Calculated properties

compound  space group  functional  remark  result
MnSn(PO₄)₂  P2₁/m  r²SCAN+U  -  transport spin polarization for the optimal current direction 0.00 %; maximum altermagnetic spin splitting 0.00 eV; average altermagnetic spin splitting 0.000 eV
La₃TiO₆  Cmc2₁  r²SCAN+U  not an altermagnet  transport spin polarization for the optimal current direction 0.00 %; maximum altermagnetic spin splitting 0.00 eV; average altermagnetic spin splitting 0.000 eV
TbFe₂SiC  C2/c  r2SCAN meta-GGA  -  transport spin polarization for the optimal current direction 34 %; maximum altermagnetic spin splitting 0.43 eV; average altermagnetic spin splitting 0.071 eV; energy gain of the most stable altermagnetic configuration over the lowest non-altermagnetic one 73.7 meV per magnetic atom
V₃O₄  Fmmm  r²SCAN+U  not an altermagnet  transport spin polarization for the optimal current direction 0.00 %; maximum altermagnetic spin splitting 0.00 eV; average altermagnetic spin splitting 0.000 eV
TbFeSi  I4₁md  r2SCAN meta-GGA  -  transport spin polarization for the optimal current direction 11 %; maximum altermagnetic spin splitting 0.64 eV; average altermagnetic spin splitting 0.114 eV; energy gain of the most stable altermagnetic configuration over the lowest non-altermagnetic one 13.3 meV per magnetic atom
TiTcO₄  I4̄m2  r²SCAN+U  not an altermagnet  transport spin polarization for the optimal current direction 0.00 %; maximum altermagnetic spin splitting 0.00 eV; average altermagnetic spin splitting 0.000 eV
Co₂Fe₆VO₈(PO₄)₃  P1  r²SCAN+U  not an altermagnet  transport spin polarization for the optimal current direction 0.00 %; maximum altermagnetic spin splitting 0.00 eV; average altermagnetic spin splitting 0.000 eV
RuO(PO4)  C2/c  r2SCAN meta-GGA  not an altermagnet  transport spin polarization for the optimal current direction 0.00 %; maximum altermagnetic spin splitting 0.00 eV; average altermagnetic spin splitting 0.000 eV